Calculated properties

| compound | space group | case | method | magnetization M [μ_B/atom] |
|---|---|---|---|---|
| TaRuCoGa | F-43m | +2% biaxial strain in the (111) plane, other dimensions held | OFR2 | 0.25 |
| SrRuCoO6 | No. 162 | - | GGA-PBEsol | 0.20 |
| RuCo2Ni | No. 8 | at 4 GPa | GGA-PBEsol | 0.67 |
| HfRhCoGa | No. 216 | +2.4% shear strain between [110] and [001] | r²SCAN | 0.25 |